compound & system & method & remark & net Mo growth per cycle (300 °C) [atoms/nm²] & net Mo growth per cycle (400 °C) [atoms/nm²] \\
\hline
thermal atomic layer deposition of Mo on the (110) face of molybdenum from bis(cyclopentadienyl)molybdenum(IV) dihydride and then H$_{2}$O$_{2}$ & doses: 10 Pa for 2 s then 100 Pa for 10 s, with 5 s purges & a mean-field microkinetic model on r2SCAN+rVV10//rev-vdW-DF2 (worse than guessing on published processes) & this model missed its lab check; the model has no sink for the precursor's carbon, so any that stays limits growth; saturation is unsure, as dense layers rebuild the surface; self-limited growth, with solid MoO2 favoured & 1.7 & 1.6 \\